Calculated properties

At the r2SCAN+U level, FeSc2TiO6 [P1] shows an elastic constant (C45) of -7.5 GPa, an elastic constant (C46) of -3.3 GPa and an elastic constant (C56) of 11.5 GPa.
At the r²SCAN level, Y<sub>6</sub>AsP<sub>2</sub>Se<sub>3</sub> [C2/m] shows an elastic constant (C46) of -9.1 GPa.
At the r2SCAN+U level, CaCoF<sub>5</sub> [C2/c] shows an elastic constant (C44) of 34.2 GPa, an elastic constant (C55) of 55.8 GPa, an elastic constant (C66) of 16.6 GPa, an elastic constant (C15) of 50.1 GPa, an elastic constant (C25) of -20.2 GPa and an elastic constant (C35) of -25.2 GPa.
According to r²SCAN, Fe2VTe4 [C2/m] has an elastic constant (C46) of 12.7 GPa.
At the r²SCAN level, TiNb3Al4 [Pmn21] shows an elastic constant (C11) of 253 GPa, an elastic constant (C12) of 98.5 GPa, an elastic constant (C13) of 96.7 GPa, an elastic constant (C22) of 242 GPa, an elastic constant (C23) of 79.0 GPa and an elastic constant (C33) of 257 GPa.
At the r2SCAN+U level, Ca3NiMnO6 [R-3c] shows an elastic constant (C11) of 230 GPa, an elastic constant (C12) of 85.2 GPa, an elastic constant (C13) of 66.3 GPa, an elastic constant (C33) of 316 GPa, an elastic constant (C44) of 74.3 GPa and an elastic constant (C14) of 9.7 GPa.
According to r²SCAN, Sc2MgAu2Zn2Al [P-4m2] has an elastic constant (C11) of 174 GPa, an elastic constant (C12) of 41.6 GPa, an elastic constant (C13) of 89.1 GPa, an elastic constant (C33) of 125 GPa, an elastic constant (C44) of 67.9 GPa and an elastic constant (C66) of 20.3 GPa.
At the r²SCAN level, Ca<sub>2</sub>MgAu<sub>2</sub>In<sub>3</sub> [Cm] shows an elastic constant (C44) of 50.7 GPa, an elastic constant (C55) of 33.1 GPa, an elastic constant (C66) of 28.5 GPa, an elastic constant (C15) of 1.2 GPa, an elastic constant (C25) of 3.6 GPa and an elastic constant (C35) of 0.4 GPa.
According to r2SCAN+U, Li<sub>2</sub>VCl<sub>4</sub> [Cmmm] has an elastic constant (C11) of 45.6 GPa, an elastic constant (C12) of 16.2 GPa, an elastic constant (C13) of 11.8 GPa, an elastic constant (C22) of 47.6 GPa, an elastic constant (C23) of 14.8 GPa and an elastic constant (C33) of 66.4 GPa.
According to r²SCAN, La<sub>6</sub>AgIn<sub>2</sub> [P-62m] has an elastic constant (C11) of 63.3 GPa, an elastic constant (C12) of 32.0 GPa, an elastic constant (C13) of 25.2 GPa, an elastic constant (C33) of 40.6 GPa and an elastic constant (C44) of 18.8 GPa.
According to r2SCAN+U, Ag<sub>2</sub>FeGaO<sub>4</sub> [P-3m1] has an elastic constant (C11) of 238 GPa, an elastic constant (C12) of 88.7 GPa, an elastic constant (C13) of 86.5 GPa, an elastic constant (C33) of 428 GPa, an elastic constant (C44) of 12.4 GPa and an elastic constant (C14) of -1.2 GPa.
According to r2SCAN+rVV10, Sr<sub>3</sub>EuCl<sub>8</sub> [I4/mmm] has an elastic constant (C11) of 78.1 GPa, an elastic constant (C12) of 21.3 GPa, an elastic constant (C13) of 21.3 GPa, an elastic constant (C33) of 78.1 GPa, an elastic constant (C44) of 10.5 GPa and an elastic constant (C66) of 10.5 GPa.